DFT results

Calculations on alpha-silicon nitride (under an applied pressure of 1.5 GPa) with PBE yield a length of lattice vector a of 7.816 angstrom, a length of lattice vector c of 5.666 angstrom, a mass density of 3.108 g/cm³, an average distance from each atom to its closest neighbor of 1.742 angstrom, a shortest Si nearest-neighbour distance of 1.735 angstrom and a longest Si bond length in the first coordination shell of 1.763 angstrom. Experimentally, Si3N4 (α, P31c) at ambient pressure has a density of 3.2 g/cm³ (300 K). Experimentally, Si3N4 (α, hexagonal, P31c) at ambient pressure has a = 7.8 Å. Calculations on ZnNiPCl (I-4m2) with r2SCAN yield a density of states N(E) averaged over approximately E_F ± 0.2 eV of 0.542 states/eV per atom. Calculations on yttrium scandium indium nitride (Y2Sc2InN5) (#1) (P1 ordering, 53% unlike pairs) with LDA (remark: doubtful: it includes the strain energy of another functional's geometry) yield an E − E(C2/m ordering) of -0.903 meV per atom. With rev-vdW-DF2, we obtain for B3 Ga1 N2 Sb2 (#25) an E_f of 0.55 eV/atom. Calculations on silver indium tin antimonide (Ag3In3SnSb) (#6) with PBE yield a density of states N(E) averaged over approximately E_F ± 0.2 eV of 0.367 states/eV per atom. With r2SCAN, we obtain for ZrTa5C6 (C2/m) a density of states N(E) averaged over approximately E_F ± 0.4 eV of 0.291 states/eV per atom. With AM05, we obtain for strontium zirconium tin oxide (Sr2ZrSnO6) (#83) (-1% (001) biaxial strain) a computed VBM–CBM gap of 3.50 eV. With revPBE, we obtain for Mg1 N1 Sb1 Si1 (#156) (under uniaxial strain of +1% in the [0001] direction) a lowest optical-branch frequency at the BZ center (negative for an imaginary mode) of 123.1 cm-1. Calculations on In2 N1 P1 (#115) with WC (remark: without LO-TO splitting) yield an ω_max(Γ) of 426 cm-1. With PBE, we obtain for ditantalum boride (#164) (lattice fixed to that of Ta2C) a density of states N(E) averaged over approximately E_F ± 0.2 eV of 0.661 states/eV per atom and an avg. Fermi velocity v_F of 4.184 10⁵ m/s. Calculations on ytterbium zinc sulfide (YbZnS2) (#166) (under an applied pressure of 8 GPa) with PBE yield a length of lattice vector a of 3.723 angstrom, a length of lattice vector c of 17.74 angstrom, a mass density of 7.076 g/cm³, an average distance from each atom to its closest neighbor of 2.569 angstrom, a shortest Zn nearest-neighbour distance of 2.527 angstrom and a longest Zn bond length in the first coordination shell of 2.527 angstrom. With PBE, we obtain for strontium cerate (#156) (-1.5% (0001) biaxial strain) (remark: without LO-TO splitting) an ω_max(Γ) of 497 cm-1. With r2SCAN, we obtain for barium magnesium antimonide (BaMg2Sb2) (#164) a computed VBM–CBM gap of 1.17 eV. With PBE, we obtain for TbFe6Ga6 (Immm) an E_f of -0.31 eV/atom. Calculations on nevskite (bismuth monoselenide) ((0001) biaxial strain, ε_∥ = +1%, ε_⊥ = 0) with r2SCAN+D3(BJ) yield an average distance from each atom to its closest neighbor of 2.935 angstrom, a shortest Se nearest-neighbour distance of 2.870 angstrom and a longest Se bond length in the first coordination shell of 3.111 angstrom. With TPSS, we obtain for niobium phosphide (#194) a density of states N(E) averaged over approximately E_F ± 0.2 eV of 0.410 states/eV per atom. With PBE, we obtain for GeSi3 (R3m) (+3% biaxial strain in the (0001) plane) a length of lattice vector a of 4.037 angstrom, a length of lattice vector c of 18.98 angstrom, a mass density of 2.916 g/cm³, an average distance from each atom to its closest neighbor of 2.404 angstrom, a shortest Si nearest-neighbour distance of 2.370 angstrom and a longest Si bond length in the first coordination shell of 2.461 angstrom. Calculations on the Ag-Cu-Au compound AgCu2Au (#156) (+2.4% (10-10) biaxial strain) with PW91 yield a density of states N(E) averaged over approximately E_F ± 0.2 eV of 0.298 states/eV per atom and an avg. Fermi velocity v_F of 11.18 10⁵ m/s. Calculations on orthorhombic magnesium germanium nitride (under uniaxial strain of +2% in the [010] direction) with PET-OMat-S (machine-learned potential) yield an E_strain of 2.863 meV per atom and a uniaxial stress (+ tensile, − compressive) of 3.707 GPa. Calculations on CrMnO4 (Cmmm) (-1.5% uniaxial strain along [100]) with PBEsol yield a longest O bond length in the first coordination shell of 1.891 angstrom and an average transverse strain of 0.254 %. Calculations on the Mn-Fe-Sn compound Mn5FeSn2 (#38) ((010) biaxial strain, ε_∥ = +2.4%, ε_⊥ = 0) with r2SCAN yield a net magnetic moment μ of 2.36 Bohr magnetons per atom. Calculations on tin silicide (SnSi11) (#156) (-2.25% (0001) biaxial strain) with r2SCAN yield a length of lattice vector a of 3.803 angstrom, a length of lattice vector c of 19.53 angstrom, a mass density of 2.904 g/cm³, an average distance from each atom to its closest neighbor of 2.348 angstrom, a shortest Si nearest-neighbour distance of 2.334 angstrom and a longest Si bond length in the first coordination shell of 2.582 angstrom. Calculations on Mn3SeO6 (R-3) with CHGNet 0.3.0 (machine-learned potential) yield a bulk modulus K of 127 GPa. With r2SCAN, we obtain for the Sc-Zr-Ir compound ScZrIr4 (#216) a density of states N(E) averaged over approximately E_F ± 0.2 eV of 0.646 states/eV per atom. Calculations on Sc2InAlO6 (R3) with MACE-MPA-0 (machine-learned potential) yield an E_f of -3.01 eV/atom. Calculations on Al1 B1 Ga1 N3 (#156) with PBEsol yield a direction-averaged hole mass m_h (harmonic mean) of 0.646 m_0. With PBE, we obtain for Ge3 Sn2 Te5 (#8) (+0.8% (001) biaxial strain) a length of lattice vector a of 14.64 angstrom, a unit cell dimension b of 4.367 angstrom, a length of lattice vector c of 11.04 angstrom, a mass density of 5.987 g/cm³, an average distance from each atom to its closest neighbor of 2.932 angstrom and a shortest Ge nearest-neighbour distance of 2.870 angstrom. Calculations on hafnium titanium vanadium nitride (HfTiVN3) (#156) (+0.8% (11-20) biaxial strain) with SevenNet-l3i5 (machine-learned potential) yield an E_strain of 1.209 meV per atom and a mean biaxial stress (tension positive) of 2.433 GPa. With PBEsol, we obtain for yttrium ruthenium aluminum oxide (Y2RuAlO6) (#225) a density of states N(E) averaged over approximately E_F ± 0.2 eV of 0.386 states/eV per atom and a largest atomic spin magnetic moment of 0.002 μB. With PBE, we obtain for tantalum niobium phosphide (TaNbP2) (#25) (+3.6% shear, axes [001] and [010]) a density of states N(E) averaged over approximately E_F ± 0.2 eV of 0.184 states/eV per atom. With r2SCAN+rVV10, we obtain for aluminum tantalate (#109) (remark: doubtful: it includes the strain energy of another functional's geometry) an E_f of -3.26 eV/atom. Calculations on Cl1 Hg2 I1 (#107) ([110] axis strained by +3%, remaining dimensions unchanged) with rev-vdW-DF2 yield an E_strain of 2.253 meV per atom and a uniaxial stress (+ tensile, − compressive) of 0.787 GPa.